Calculated properties

amorphous Si3N4 with 4.3 NH2 and 4.3 NH per nm², band of the antisymmetric deformation of CH3 bonded to N (12 modes per cell) at the reacting site after the step N-H* + Hf(NMe2)4 → N-Hf(NMe2)3* + HNMe2, 1.2 nm² cell by rev-vdW-DF2 (remark: not checked against measurements; one small patch, and a learned potential made the glass; the product may have lower forms) → IIR per cell (E ⊥ surface) 15 km/mol
Ni(111) with no preadsorbed species, band of the symmetric Mo-O stretch of O bonded to Mo and Ni (one mode per cell) at the reacting site after the step MoO2Cl2 → MoO2Cl* + Cl*, 0.8 nm² cell by rev-vdW-DF2 (remark: not checked against measurements; the product may have lower forms) → IIR per cell (E ⊥ surface) 1.3 km/mol
low-cristobalite SiO2(101) (single-silanol coverage: 4.9 nm⁻²), band of the umbrella of CH3 bonded to O (3 modes per cell) at the reacting site before the step O-Hf(OMe)3* + H2S → O-Hf(OMe)2(SH)* + MeOH (earlier: Hf(OMe)4 monomer binds at O-H and loses OMe as MeOH), 1.6 nm² cell by rev-vdW-DF2 (remark: not checked against measurements) → IIR per cell (E ⊥ surface) 1.0 km/mol
2×1-reconstructed (100) face of silicon with each row consisting of identically oriented OH–Si–Si–H dimers, band of the symmetric Si-C stretch of CH3 bonded to Si (mixed with the symmetric Si-O stretch of O bonded to two Si; one mode per cell) at the reacting site after the step O-H* + SiMe3(NMe2) → O-SiMe3* + HNMe2, 1.2 nm² cell by DFT (PBEsol) (remark: not checked against measurements; the product may have lower forms) → IIR per cell (E ⊥ surface) 0.8 km/mol